DFT-r2SCAN gives 2H-LiTaS$_{2}$ [P6$_{3}$/mmc, #194] a lattice constant a of 3.348 Å, a lattice constant c of 12.90 Å, a density of 6.686 g/cm³, a mean distance to the nearest neighbour of 2.505 Å, a shortest distance from S to its first shell of neighbours of 2.492 Å and a longest distance from S to its first shell of neighbours of 2.542 Å.
DD-RSH-CAM gives C$_{10}$H$_{16}$N$_{2}$O$_{2}$ [P$\bar{1}$, #2] (at 1 GPa) a theoretical band gap of 6.00 eV.